Simulation summary

We ran r2SCAN on HSE06 geometries on vanadium at the hafnium position in tetragonal hafnium(IV) silicate in I4<sub>1</sub>/amd, tetragonal (charge -2, spin 3/2, about C2v symmetry, nucleus: O with 1 Si at 1.59 Å and 1 Hf at 2.00 Å, 2.74 Å from the atom with the most spin, mean of 2 alike) (remark: in a test radical the isotropic part was over 25% off the all-electron value) and found that its isotropic ¹⁷O hyperfine coupling a is -6.74 MHz and its axial ¹⁷O hyperfine coupling b (A∥ = a + 2b) is -0.99 MHz.

When the reaction CH3CH2OH* → CH3CH2O* + H* on Mo(110) precovered with 2.3 (EtCp) per nm² (1.75 nm² cell) is calculated with r2SCAN+rVV10//rev-vdW-DF2 (remark: not checked against measurements), the reaction energy (each species adsorbed separately) is -1.93 eV.

We ran DFT-r2SCAN on a free-standing 1.51 nm diameter [001] nanowire of NiSi in Pnma (84 atoms per repeat, as Ni42Si42, 300 K, current along the wire) (remark: not checked against measurements; partly reconstructed from the ideal cut) and found that its ballistic conductance is 4.80 G₀, its ballistic conductance per cross-sectional area is 0.207 ×10¹⁵ S/m², its ratio to the bulk's ballistic conductance per area is 0.412 and its ratio to the bulk's conductivity (at the same constant relaxation time) is 0.102.

We ran LAK ΔSCF on r2SCAN geometries on a Zn atom (neighbours O at 1.84, 1.88 and 1.92 Å; nearest metal Zn at 2.71 Å; 2.68 Å from the defect) at an O vacancy (charge +2; the missing O was bonded to 1 In and 3 Zn; nearest metals Zn at 1.8 Å, Zn at 2.0 Å, In at 2.7 Å, Zn at 2.7 Å and In at 3.3 Å) in amorphous indium-zinc oxide (2:1 In:Zn) (remark: not checked against measurements; a learned potential made the glass; without the cell's charged background, about 0.2 eV higher per unit of positive charge) and found that its core-level Zn 2p binding-energy shift (relative to its element's mean in the defect-free film) is 0.42 eV.

We ran G0W0@ωB97X-D3(BJ)//ωB97X-D3(BJ) on gaseous AlF3(NHMe2) (name: (dimethylamine)trifluoroaluminium) (remark: not checked against measurements) and found that its binding energy of occupied level 14 (counted from the highest, with levels of like energy grouped) is 18.8 eV, its binding energy of occupied level 15 (counted from the highest, with levels of like energy grouped) is 22.9 eV, its binding energy of occupied level 16 (counted from the highest, with levels of like energy grouped) is 24.6 eV, its binding energy of occupied level 17 (counted from the highest, with levels of like energy grouped) is 30.5 eV and its binding energy of occupied level 18 (counted from the highest, with levels of like energy grouped) is 35.5 eV.

We ran RPBE at r2SCAN's lattice on a complex of aluminum at the silicon position and hafnium at the silicon position in α-quartz silicon(IV) oxide (charge 0, C1 symmetry, local vibrational mode: the only one, mostly of atoms other than the defect's Al, in a phonon gap) (remark: its lab check passed, but had no case like this) and found that its harmonic wavenumber is 968 cm-1.

When Rh(100) with adsorbed BH<sub>2</sub>Cl is calculated with rev-vdW-DF2 (remark: this method missed its lab check on binding energies; some starts fell apart, so it may be short-lived), the harmonic free energy of adsorption at 10 Pa (200 °C) is -0.97 eV, the harmonic free energy of adsorption at 10 Pa (300 °C) is -0.72 eV and the harmonic free energy of adsorption at 10 Pa (400 °C) is -0.47 eV.

We ran transition-state theory with Eckart tunneling on CCSD(T)//ωB97X-D3(BJ) on the gas-phase protolysis AlH(CH3)2 + CH3CH2OH → Al(CH3CH2O)(CH3)2 + H2 (remark: the same calculation in ωB97M-V missed its lab check on rates; overstated, as the saddle lies below the reactants) and found that its log10 of the rate constant in cm³ molecule⁻¹ s⁻¹ (100 °C, high-pressure limit) is -10.7, its log10 of the rate constant in cm³ molecule⁻¹ s⁻¹ (200 °C, high-pressure limit) is -11.6, its log10 of the rate constant in cm³ molecule⁻¹ s⁻¹ (300 °C, high-pressure limit) is -12.1 and its log10 of the rate constant in cm³ molecule⁻¹ s⁻¹ (400 °C, high-pressure limit) is -12.4.